Simulation summary

| Compound | Symmetry | Theory | E<sub>form</sub> [eV per atom] |
|---|---|---|---|
| A15 Nb<sub>3</sub>Ge | - | r2SCAN | -0.33 |
| CuInAsO5 | P4/nmm | r2SCAN+rVV10 | -1.14 |
| ErYO<sub>2</sub>(SeO<sub>4</sub>) | No. 2 | r2SCAN+rVV10 | -2.64 |
| α-Zn<sub>2</sub>V<sub>2</sub>O<sub>7</sub> | - | r2SCAN | -2.24 |